Computed values

Cd3SeTe2 (Cc), (010) surface, 6.7 Å film; bond-order (force field); surface energy γ 0.63 J/m²
Y$_5$CuIn$_4$ (#123), (1 1 0) face, 9.9 Å film; WC (remark: doubtful: it includes the strain energy of another functional's geometry); surface energy γ 1.11 J/m²
MgRh2 (P63/mmc), (10-10) surface, 8.8 Å film; DFT (r2SCAN); surface energy γ 1.70 J/m²
Ba$_3$Sr$_3$Mg$_2$ (#71), (0 1 0) face, 8.9 Å film; DFT (r2SCAN); surface energy γ 0.39 J/m²
AgCu (#129), (1 0 0) face, 8.5 Å film; vdW-DF3-opt2 (remark: doubtful: it includes the strain energy of another functional's geometry); surface energy γ 1.42 J/m²
BaZnSi (#194), (11$\bar{2}$0) face, 8.6 Å film; DFT (r2SCAN); surface energy γ 0.78 J/m²
La$_8$Ag$_2$Al (#12), (0 1 0) face, 7.7 Å film; SevenNet-0 (machine-learned potential) (remark: doubtful: the cells may differ in a second way, such as a distortion that only some of them made, so their differences needn't come from the stated change); surface energy γ 0.41 J/m²
CdSnSb$_2$ (#122), (1 1 0) face, 18.4 Å film; r²SCAN+SOC (remark: doubtful: it includes the strain energy of another functional's geometry); surface energy γ 0.46 J/m²